Computed values

crystal  space group  case  measured  method  remark  E_vac − E_F [eV]
intermetallic Nb₃MoRu  Cmcm, orthorhombic  (0 0 1) surface plane, 9.0 Å film  -  r2SCAN+SOC  -  4.41
ZrTiTe3  P21/m  (010) surface, 5.7 Å film  -  DFT (LDA)  -  4.78
Nb8Mn  I4/mmm  (100) surface, 4.8 Å film  -  DFT-r2SCAN  -  3.67
Ag₂CuInSe₄ (silver copper indium selenide)  I4̄2m, tetragonal  (1 0 0) surface plane, 14.2 Å film  -  rMS-RPBEl  -  5.31
intermetallic Ba₂IrNiZn₆  R3̄m, rhombohedral  (101̄0) surface plane, 7.6 Å film  -  DFT-r2SCAN  -  2.90
intermetallic TaPd  P4/nmm, tetragonal  (1 0 0) surface plane, 4.9 Å film  -  rVV10  -  4.46
intermetallic Ti₆CoCu  I4/mmm, tetragonal  (1 0 0) surface plane, 8.4 Å film  -  r2SCAN+rVV10  -  4.06
intermetallic Mg₅TiIr₆  Immm, orthorhombic  (0 0 1) surface plane, 6.5 Å film  -  HISS  -  4.34
Mo2N3  Cm  (010) surface, 4.3 Å film  -  vdW-DF2  -  4.41
Hf2O  Pnnm  (010) surface, 8.5 Å film  -  DFT-PBEsol  -  4.00
intermetallic MoCo₅  P6̄2m, hexagonal  (101̄0) surface plane, 11.3 Å film  -  DFT-PBEsol  -  4.61
intermetallic Ca₂Pd₂Ga  C2/c, monoclinic  (1 0 0) surface plane, 9.5 Å film  -  DFT-r2SCAN  -  3.13
cementite-type Cr₃C  -  (0 0 1) surface plane, 11.2 Å film  -  r2SCAN+rVV10  -  4.65
FeCo2Ni  P4mm  (110) surface, 7.0 Å film  -  BEEF-vdW  -  4.81
intermetallic Ti₄MnIr  -  film, in (110) orientation,, about 8 Å thick, with Co for the outermost Ir  -  DFT-r2SCAN  -  4.15
intermetallic CaPdIn₂  Cmcm, orthorhombic  (0 0 1) surface plane, 7.7 Å film  -  DFT-HSE06  -  3.81
rutile vanadium dioxide  P4₂/mnm, tetragonal  (1 0 0) surface plane, 6.8 Å film  VO2 (P21/c): work function 4.81 eV  DFT-PBEsol  -  5.66
intermetallic In₅Sn  R32, rhombohedral  (101̄0) surface plane, 8.2 Å film  -  DFT (LDA)  -  3.93
SrInP (strontium indium phosphide)  Pnma, orthorhombic  (1 0 0) surface plane, 7.4 Å film  -  SCAN+rVV10  -  3.74
intermetallic Sc₅HfZn₆  -  film, in (010) orientation,, about 14 Å thick ({110} on the underlying cubic axes)  -  HSEsol  -  3.92
intermetallic HfIn₂  -  film, in (010) orientation,, about 14 Å thick  -  DFT-HSE06  -  3.86
Rh6CuAl5  Cmmm  (010) surface, 6.3 Å film  -  DFT-HSE06  -  4.79
Zr2TiCu  P4/mmm  (110) surface, 6.5 Å film  -  r2SCAN+D3(BJ)-ATM  -  3.84
CaFe₂SiP  I4mm, tetragonal  (1 0 0) surface plane, 7.7 Å film  -  DFT-r2SCAN  doubtful  3.98